{"formula": "Ga2Al3BAs6", "sg": "Cm", "case": "+1.2% biaxial strain in the (010) plane", "xc": "r²SCAN", "longest As–X distance (X = first-shell neighbor) [angstrom]": 2.570, "out-of-plane strain normal to (010) [%]": -0.615}
{"formula": "Ag3AsS4", "sg": "Pmn21, #31", "case": "at 1 GPa", "xc": "HSE", "longest As–X distance (X = first-shell neighbor) [angstrom]": 2.184, "volumetric change [%]": -1.996}
{"formula": "Pd2As", "sg": "Cmc21, #36", "case": "-2.4% biaxial strain in the (001) plane", "xc": "r²SCAN", "longest As–X distance (X = first-shell neighbor) [angstrom]": 2.777, "out-of-plane strain normal to (001) [%]": 2.733}
{"formula": "HgInAs", "sg": "C2/m, #12", "case": "+2.4% uniaxial strain along [001]", "xc": "GGA-PBEsol", "longest As–X distance (X = first-shell neighbor) [angstrom]": 3.289, "mean ε_trans [%]": -0.858}
{"formula": "Ga4NAs3", "sg": "Cm, #8", "case": "at 2.5 GPa", "xc": "r²SCAN", "longest As–X distance (X = first-shell neighbor) [angstrom]": 2.524, "volumetric change [%]": -2.708}
{"formula": "AuAsS", "sg": "Pca21, #29", "case": "+1.5% biaxial strain in the (001) plane", "xc": "HSE06+D3", "longest As–X distance (X = first-shell neighbor) [angstrom]": 2.476, "out-of-plane strain normal to (001) [%]": -0.461}
{"formula": "WMoP2As2", "sg": "Cm, #8", "case": "+0.75% biaxial strain in the (010) plane", "xc": "r²SCAN", "longest As–X distance (X = first-shell neighbor) [angstrom]": 2.644, "out-of-plane strain normal to (010) [%]": -0.471}
{"formula": "HfZrTiNi4As3P", "sg": "Pm, #6", "case": "+2% biaxial strain in the (001) plane", "xc": "r²SCAN", "longest As–X distance (X = first-shell neighbor) [angstrom]": 2.797, "out-of-plane strain normal to (001) [%]": -1.460}
{"formula": "Sb2AsS2", "sg": "C2/m, #12", "case": "+4.5% biaxial strain in the (100) plane", "xc": "HSE06+D3", "longest As–X distance (X = first-shell neighbor) [angstrom]": 2.717, "out-of-plane strain normal to (100) [%]": -2.086}
{"formula": "In4PAsSb2", "sg": "Aem2", "case": "at 2 GPa", "xc": "r²SCAN", "longest As–X distance (X = first-shell neighbor) [angstrom]": 2.634, "volumetric change [%]": -3.486}
{"formula": "GaAl4As4Sb", "sg": "Imm2, #44", "case": "+1.5% biaxial strain in the (001) plane", "xc": "HSE", "longest As–X distance (X = first-shell neighbor) [angstrom]": 2.495, "out-of-plane strain normal to (001) [%]": -1.504}
{"formula": "Zn2Ge2PAs3", "sg": "P1", "xc": "r²SCAN", "longest As–X distance (X = first-shell neighbor) [angstrom]": 2.532}
{"formula": "In8As3Sb5", "sg": "C222, #21", "xc": "r²SCAN", "longest As–X distance (X = first-shell neighbor) [angstrom]": 3.216}
{"formula": "AsNS2F6", "sg": "C2/m, #12", "case": "at 4 GPa", "xc": "HSE06+D3", "longest As–X distance (X = first-shell neighbor) [angstrom]": 1.737, "volumetric change [%]": -16.09}
{"formula": "Ta3Nb2VAs3P3", "sg": "C2", "case": "+4.5% uniaxial strain along [001]", "xc": "r²SCAN", "longest As–X distance (X = first-shell neighbor) [angstrom]": 2.687, "mean ε_trans [%]": -1.056}
{"formula": "Li4Sr4As3P", "sg": "Pm, #6", "case": "at 3 GPa", "xc": "HSE", "longest As–X distance (X = first-shell neighbor) [angstrom]": 3.188, "volumetric change [%]": -6.186}
{"formula": "anorpiment (As2S3)", "case": "at 2 GPa", "xc": "r2SCAN+D3(BJ)", "longest As–X distance (X = first-shell neighbor) [angstrom]": 2.277, "volumetric change [%]": -8.649}
{"formula": "La4Pt2Pd2As3P", "sg": "C2, #5", "case": "+2% biaxial strain in the (001) plane", "xc": "r²SCAN", "longest As–X distance (X = first-shell neighbor) [angstrom]": 2.612, "out-of-plane strain normal to (001) [%]": -1.619}
{"formula": "Ga3Al2AsNP3", "sg": "C2221", "xc": "r²SCAN", "longest As–X distance (X = first-shell neighbor) [angstrom]": 2.462}
{"formula": "Sc2CoAs", "sg": "Amm2, #38", "case": "+1.2% biaxial strain in the (010) plane", "xc": "r²SCAN", "longest As–X distance (X = first-shell neighbor) [angstrom]": 2.869, "out-of-plane strain normal to (010) [%]": -1.291}
{"formula": "In3PAsSb", "sg": "Pm, #6", "case": "-1% biaxial strain in the (001) plane", "xc": "r²SCAN", "longest As–X distance (X = first-shell neighbor) [angstrom]": 2.674, "out-of-plane strain normal to (001) [%]": 0.589}
{"formula": "NbAs2", "sg": "C2/m", "case": "-1% biaxial strain in the (100) plane", "xc": "r²SCAN", "longest As–X distance (X = first-shell neighbor) [angstrom]": 3.072, "out-of-plane strain normal to (100) [%]": 0.560}
{"formula": "Al6AsP5", "sg": "Cm", "case": "+2% uniaxial strain along [001]", "xc": "r²SCAN", "longest As–X distance (X = first-shell neighbor) [angstrom]": 2.456, "mean ε_trans [%]": -0.478}
{"formula": "AlAsS2", "sg": "P2/c, #13", "case": "at 3 GPa", "xc": "r²SCAN", "longest As–X distance (X = first-shell neighbor) [angstrom]": 2.497, "volumetric change [%]": -3.521}
{"formula": "K2SiAsP", "sg": "Ima2, #46", "case": "-0.8% uniaxial strain along [001]", "xc": "HSE", "longest As–X distance (X = first-shell neighbor) [angstrom]": 2.372, "mean ε_trans [%]": 0.163}
{"formula": "AsSb5", "sg": "Cm", "case": "-0.8% biaxial strain in the (001) plane", "xc": "r2SCAN+D3(BJ)", "longest As–X distance (X = first-shell neighbor) [angstrom]": 2.705, "out-of-plane strain normal to (001) [%]": 1.090}
{"formula": "Mg2ZnAs2", "sg": "Ibam, #72", "case": "-3% uniaxial strain along [001]", "xc": "r²SCAN", "longest As–X distance (X = first-shell neighbor) [angstrom]": 3.065, "mean ε_trans [%]": 1.301}
{"formula": "Al8N2P4SbAs", "sg": "Fmm2, #42", "case": "+1.5% uniaxial strain along [001]", "xc": "r²SCAN", "longest As–X distance (X = first-shell neighbor) [angstrom]": 2.424, "mean ε_trans [%]": -0.456}
{"formula": "B6As5Sb", "sg": "Cm, #8", "case": "-1% biaxial strain in the (001) plane", "xc": "HSE", "longest As–X distance (X = first-shell neighbor) [angstrom]": 2.101, "out-of-plane strain normal to (001) [%]": 0.458}
{"formula": "KLaAs", "sg": "Imm2, #44", "case": "at 4 GPa", "xc": "r²SCAN", "longest As–X distance (X = first-shell neighbor) [angstrom]": 3.351, "volumetric change [%]": -9.294}
{"formula": "TaNb3AsP3", "sg": "Cm, #8", "case": "at 15 GPa", "xc": "r²SCAN", "longest As–X distance (X = first-shell neighbor) [angstrom]": 2.554, "volumetric change [%]": -6.581}
{"formula": "As4Te5", "sg": "P21/m, #11", "case": "at 1.5 GPa", "xc": "HSE06+D3", "longest As–X distance (X = first-shell neighbor) [angstrom]": 2.637, "volumetric change [%]": -8.950}